According to r2SCAN+rVV10, Ti2AlN(0001) grown on InAs(111)A (remark: this method failed a lab check: work of separation) has an interfacial work of separation of 3.44 J m-2.